compound & space group & method & remark & energy relative to the R3 order [meV/atom] \\
\hline
GaO6Sc3 & R-3, rhombohedral & GGA-PBEsol & doubtful: it includes the strain energy of another functional's geometry & -6.430 \\